DFT results

crystal; space group; functional; remark; log moment slope with log volume; hydrostatic bulk modulus [GPa]
Ti2MoGa3; Cmmm; r²SCAN; -; 3.86; 145
orthorhombic FeDyO3; Pnma; r²SCAN+U; 4f moments left out; 0.12; 197
tetragonal NiFe2V; P4/mmm; r²SCAN; -; 1.26; 172
ScFeRh4Ga2; P4/mmm; r²SCAN; -; 0.44; 198